{"compound": "C5H3AgN6", "space_group": "P21/c, monoclinic", "method": "r2SCAN+rVV10", "heat of formation [eV per atom]": 0.19}
{"compound": "CaAu4In5", "space_group": "C2/m", "method": "r²SCAN", "heat of formation [eV per atom]": -0.38}
{"compound": "CuAu2F8", "space_group": "P-1", "method": "r2SCAN+U+rVV10", "heat of formation [eV per atom]": -1.36}
{"compound": "YPd4Zn3", "space_group": "R-3m, rhombohedral", "method": "r²SCAN", "heat of formation [eV per atom]": -0.65}
{"compound": "HgMnF2", "space_group": "R-3m, rhombohedral", "method": "r2SCAN+U+rVV10", "heat of formation [eV per atom]": -2.05}
{"compound": "La2MgS4", "space_group": "Pnma, orthorhombic", "method": "r2SCAN+rVV10", "heat of formation [eV per atom]": -2.20}
{"compound": "RaCaCl4", "space_group": "P2/c, monoclinic", "method": "r2SCAN+rVV10", "heat of formation [eV per atom]": -2.86}
{"compound": "YHf2Fe9", "space_group": "R-3m, rhombohedral", "method": "r²SCAN", "heat of formation [eV per atom]": -0.14}
{"compound": "Mg30CoVO32", "space_group": "P4/mmm, tetragonal", "method": "r2SCAN+U", "heat of formation [eV per atom]": -2.96}
{"compound": "CaFe3Si2", "space_group": "P6/mmm", "method": "r²SCAN", "heat of formation [eV per atom]": -0.25}
{"compound": "Cs3TlMn2I8", "space_group": "P-3m1, trigonal", "method": "r2SCAN+U+rVV10", "heat of formation [eV per atom]": -1.19}
{"compound": "SrLaRu2O6", "space_group": "Pmn21, orthorhombic", "method": "r²SCAN", "heat of formation [eV per atom]": -2.23}